Calculated properties

[r²SCAN+rVV10] tetragonal Ag3Ba2LiS4 (space group P-4m2, #115): total magnetic moment per atom = 0.00 μB/atom
[r²SCAN+rVV10] CsBS2 (space group Immm): total magnetic moment per atom = 0.00 μB/atom
[r2SCAN] trigonal TiFe3Ba4O12 (space group P3m1, #156) (remark: the magnetic order is undecided): total magnetic moment per atom = 0.20 μB/atom
[r2SCAN] K2AgCuF6 (space group I4/mmm): total magnetic moment per atom = 0.00 μB/atom
[r²SCAN+rVV10] K4PtTeSe4 (space group Pmmm): total magnetic moment per atom = 0.00 μB/atom
[r2SCAN] Ti2MnFeCo4 (space group P4/mmm): total magnetic moment per atom = 1.35 μB/atom
[r²SCAN0] hafnon (hafnium orthosilicate): total magnetic moment per atom = 0.00 μB/atom
[r2SCAN] PdTl2Pb (space group Cmce): total magnetic moment per atom = 0.00 μB/atom
[r²SCAN+D3] Li3VO4 (space group I-42m): total magnetic moment per atom = 0.00 μB/atom
[r²SCAN+U] tetragonal FeHgOF2 (space group I4122, #98): total magnetic moment per atom = 0.00 μB/atom
[r²SCAN+rVV10] Sr2Ca3B3N6 (space group Fmmm): total magnetic moment per atom = 0.00 μB/atom
[r²SCANh] tetragonal AgCs2F6 (space group I4/mmm, #139): total magnetic moment per atom = 0.00 μB/atom